Computed values

orthorhombic AlDyO3
functional: r2SCAN+rVV10
formation enthalpy: -3.7 eV per atom
measured: formation enthalpy -1794.6 kJ/mol (perovskite, 298 K)

In2TeS4 [C2/m]
functional: DD-r2SCANH with spin-orbit coupling
theoretical band gap: 1.5 eV